Simulation summary

- B3CHf4 (Pm-3m, no. 221): r²SCAN ρ_calc 11.60 g/cm^3, mean nearest-neighbor separation 2.385 Å, C–neighbour distance averaged over the 6 closest atoms 2.385 Å, B–neighbour distance averaged over the 6 closest atoms 2.385 Å
- Al3CuRu2(010) surface (Cmmm, no. 65), 6.2 Å film: r²SCAN mean nearest-neighbor separation 2.525 Å, film thickness (nucleus to nucleus) 4.473 Å, shortest interatomic contact 2.473 Å